Simulation summary

| compound | space group | functional | result |
|---|---|---|---|
| copper magnesium sulfide (Cu2Mg8S9) | P-31m | HSE06 | theoretical Eg^dir 3.58 eV |
| NaCrTiO4 | P21/m | HSE06 | theoretical Eg^dir 3.93 eV |
| AgLiKSbSe2S2 | C2 | HSE06 | theoretical Eg^dir 2.03 eV |
| cesium sodium tantalum telluride (Cs2NaTaTe4) | Fddd | HSE06 | theoretical Eg^dir 2.18 eV |
| barium aluminum zirconium oxide (BaAl2ZrO6) | C2/c | HSE06 | theoretical Eg^dir 6.39 eV |
| ZrOSe | P4/nmm | r²SCAN+rVV10 | theoretical Eg^dir 0.96 eV |
| LaSr4AsSe4 | I4/mmm | HSE06 | theoretical Eg^dir 0.76 eV; theoretical band gap including spin-orbit coupling 0.62 eV |
| Al2N3H3 | P21 | HSE06 | theoretical Eg^dir 4.88 eV |